Computed values

Crystal, Space group, Functional, Result, experimental value
rhombohedral Pd2PtBi2 intermetallic, "R-3m, #166", DFT (r2SCAN), Bi 6p electron count per atom (filled states) 3.0; barycentre of the filled part of the Bi 6p band referenced to the Fermi energy -3.57 eV, -
svyatoslavite (CAS2), -, r2SCAN shifted to the HSE06 gap, zero-frequency electronic refractive index 1.55; clamped-ion dielectric permittivity ε(∞) 2.41; real part of the complex refractive index at 589 nm 1.56; long-wavelength birefringence 0.026; birefringence Δn at 589 nm 0.027; Abbe coefficient 75, "refractive index 1.581 (svyatoslavite, at 589 nm, greatest principal value); CaAl2Si2O8 (anorthite, P-1): size of the birefringence 0.013 (at 589 nm, approximate value)"